Simulation summary

aluminum nitride (P6_3mc, #186), threading edge (a-type) dislocation, Burgers vector 1/3⟨11-20⟩, line along [0001], glide plane (1-100), core structure: open 10 ring, dipole array with cores 18 Å apart; r2SCAN meta-GGA (remark: not checked against measurements; depends a little on where the elastic correction puts the line); dislocation core energy with the core cutoff radius set to b 1.329 eV/Å